First-principles data

an As vacancy near the interface of Al2O3 on Ga-terminated GaAs(001), 1.7 Å into the GaAs from interface 1, the upper cation-terminated (001) face of GaAs against Al2O3, at a site bonded to 4 Ga / r2SCAN (remark: one site in one model; one charge is only metastable; the defect moves or rebonds away from this site; includes a wider rearrangement of the stack; a lower state of another sort isn't counted; not converged with the cell's size; the same calculation in HSE06 missed its lab check) / ε(+2/+1) − E_VBM, GaAs: -0.22 eV
arsenic vacancy near the interface of (110)-oriented GaAs with HfO2, 3.1 Å into the GaAs from interface 1, the upper (110) face of GaAs against HfO2, at a site bonded to 4 Ga / HSE06 (remark: one site in one model; a metastable level; the defect moves or rebonds away from this site; this method missed its lab check) / ε(+1/0) − E_VBM, GaAs: 0.79 eV / conduction band minimum of GaAs minus the (+1/0) charge transition level: 0.46 eV / trap energy ET − EV for the +1/0 transition, with respect to the a-HfO2 valence band: 4.25 eV / EC − Et (+1/0, a-HfO2): 1.31 eV / ε(0/-1) − E_VBM, GaAs: 0.38 eV / conduction band minimum of GaAs minus the (0/-1) charge transition level: 0.87 eV